{"compound": "MgAl4SiP6", "space_group": "C222, no. 21", "method": "r2SCAN", "magnetic moment [μB per atom]": 0.00}